Calculations on the reaction O-H* + Mo(PhEt)2 → O-Mo(PhEt)(PhEt·H)* (Mo(PhEt)2 = bis(ethylbenzene)molybdenum) at a full inhibitor layer of bis(dimethylamino)dimethylsilane (bound by SiMe2(NMe2)2 + H* → SiC4H12N* + C2H7N; 2.1 per nm²), less one molecule per cell, on a-SiO2 slab with 4.1 surface OH per nm² (A = 1.45 nm² per cell) with r2SCAN+rVV10 (remark: a spectator ligand has slipped on or left its metal; an unconfirmed saddle; one patch of a glass that a learned potential made; the reference layer relaxed to a lower form; the slab has a lower form) yield a Bader charge on the reacting O atom in the transition state of -1.45 e, a Bader charge on the reacting H atom in the transition state of 0.20 e, a Bader charge on the reacting Mo atom in the transition state of 1.19 e and a Bader charge on the reacting C atom in the transition state of -0.12 e.

Calculations on the reaction In-O + H2O → In-OH + H-O of one molecule with one In-O bond in amorphous-phase InGaZnO4 (3-bond average, typical sites) with r2SCAN on r2SCAN+rVV10 geometries (remark: barely checked against measurements; a learned potential made the glass; probably about 0.2 eV too low, to judge by coupled cluster on molecules; the search is unsure in glasses with a metal; at some sites the attacked bond doesn't fully break; a higher saddle may lie on the way; at some sites a higher saddle may lie on the way) yield a TS energy (relative to the isolated molecule and bare glass) of 1.42 eV.